* hcp Ni (space group P63/mmc), shear strain of +0.75% between the [0001] and [1-100] directions: PBEsol+DMFT largest lasting magnetic moment of any d shell in the paramagnetic regime 0.336 Bohr magnetons, max. instantaneous d moment 1.042 Bohr magnetons, quasiparticle mass enhancement factor m*/mb 2.322
* TaNb2WTe8 (space group P-6m2): PBEsol+DMFT largest lasting magnetic moment of any d shell in the paramagnetic regime 0.314 Bohr magnetons, max. instantaneous d moment 1.760 Bohr magnetons, quasiparticle mass enhancement factor m*/mb 1.128
* Mo2SrO4 (space group Imma): PBEsol+DMFT largest lasting magnetic moment of any d shell in the paramagnetic regime 1.660 Bohr magnetons, max. instantaneous d moment 2.182 Bohr magnetons
* Co2NiTi (space group P4/mmm), pressure: 7.5 GPa: PBEsol+DMFT largest lasting magnetic moment of any d shell in the paramagnetic regime 0.329 Bohr magnetons, max. instantaneous d moment 1.615 Bohr magnetons, quasiparticle mass enhancement factor m*/mb 1.591